{"formula": "4H-SiC", "sg": "P63mc", "case": "Mg on Si's site next to Sc on Si's site, 4H polytype, charge +1, spin 2, on the hexagonal site of Si and the quasi-cubic site of Si, about Cs symmetry, nucleus: Si with 4 C at 1.86 to 1.89 Å, 5.98 Å from the atom with the most spin, mean of 2 alike", "xc": "DFT-HSE06", "remark": "the ground state is unsure", "N↑ − N↓ in the atom's Voronoi cell [electrons]": 0.003, "net s-electron spin within the atom's projector augmented-wave sphere [electrons]": -0.003, "p-projected spin magnetization within the atom's PAW sphere [electrons]": -0.003, "atomic d spin population ρd (PAW sphere) [electrons]": 0.010}
{"formula": "zincblende Si0.5Ge0.5", "sg": "F-43m", "case": "substitutional yttrium impurity at the silicon site, an ordered alloy, charge 0, spin 1/2, about Cs symmetry, nucleus: Ge with 4 Si at 2.40 to 2.42 Å, 3.24 Å from the atom with the most spin", "xc": "PBEsol on HSE06 geometries", "remark": "sensitive to the k-mesh", "N↑ − N↓ in the atom's Voronoi cell [electrons]": 0.015}
{"formula": "beta-Si3N4", "sg": "P6_3/m", "case": "substitutional technetium impurity at the silicon site, charge +1, spin 1, about Cs symmetry, nucleus: Si with 4 N at 1.72 to 1.75 Å, 3.09 Å from the atom with the most spin, mean of 2 alike", "xc": "r²SCAN on HSE06 geometries", "N↑ − N↓ in the atom's Voronoi cell [electrons]": 0.011}
{"formula": "corundum (Al2O3)", "case": "substitutional fluorine impurity at the oxygen site complexed with a substitutional germanium impurity at the aluminum site, charge +1, spin 1/2, about C1 symmetry, nucleus: O with 3 Al at 1.86 to 1.96 Å and 1 Ge at 1.91 Å, 1.91 Å from the atom with the most spin", "xc": "r²SCAN on HSE06 geometries", "remark": "this charge is never the stable one", "N↑ − N↓ in the atom's Voronoi cell [electrons]": 0.117}